DFT-PBE run on Hf2ZrTiO8 in P-42m (remark: doubtful: the cell and its end members may not have kept one structure) finished: energy of mixing ΔE_mix (reference states: HfZrO4 and HfTiO4, both in space group Pban) = -7.183 meV/atom